| crystal | case | method | result |
|---|---|---|---|
| reactant complex of the gas-phase protolysis Cu(P(CH3)3)(acac) + HCOOH → Cu(P(CH3)3)(HCOO) + Hacac | singlet; Hacac: acetylacetone (enol), acac: acetylacetonate | ωB97X-D3(BJ) | r_H–O (bond formed during the reaction) 1.57 Å; Mayer bond order (MBO) of the H–O bond created during the reaction 0.14 |
| the gas-phase silylation Pt(acac)2 + SiH2Cl2 → Pt(SiHCl2)(acac) + Hacac | Hacac: acetylacetone (enol), acac: acetylacetonate | ωB97X-D3(BJ) | r_H–O (new bond in product 2) 1.01 Å; BO_Mayer(H–O) of the new bond in product 2 0.86 |
| transition state of the gas-phase protolysis Sc(acac)3 + HI → Sc(acac)2I + Hacac | singlet path, step 2 of 2; Hacac: acetylacetone (enol), acac: acetylacetonate | ωB97X-D3(BJ) | r_H–O (bond formed during the reaction) 1.05 Å; Mayer bond order (MBO) of the H–O bond created during the reaction 0.68 |